IrSi (iridium monosilicide) [Pnma], MnP-type cell with c > a > b, [010] shear loading on (100), otherwise stress-free / DFT (r2SCAN) / bond distance r_Ir–Si (bond with the largest elongation, shear strain 0%) 2.554 Å / bond distance r_Ir–Si (bond with the largest elongation, shear strain 1.4%) 2.576 Å / bond distance r_Ir–Si (bond with the largest elongation, shear strain 3.5%) 2.616 Å / bond distance r_Ir–Si (bond with the largest elongation, shear strain 7%) 2.699 Å / bond distance r_Ir–Si (bond with the largest elongation, shear strain 10.5%) 2.804 Å / bond distance r_Ir–Si (bond with the largest elongation, shear strain 12.2%) 2.863 Å